Computed values

r²SCAN gives Co₂Ge₃Sc₃ in Cmcm, #63 a reflectance at 450 nm of 44 %, a reflectance at 550 nm of 44 %, a reflectance at 633 nm of 49 % and a reflectance at 650 nm of 50 %.